Computed values

Calculations on PdLiNaF₆ in P312 with r²SCAN yield a theoretical energy band gap of 2.71 eV.
Calculations on TaB₄ (tantalum tetraboride) in P6₃/mmc with TM yield a theoretical energy band gap of 0.00 eV.
Calculations on PtSnHf₂S₈ in C2/m with HSE06 yield a theoretical energy band gap of 1.47 eV.
With PBEsol, we obtain for Au₂Pt in P-3m1 a theoretical energy band gap of 0.00 eV.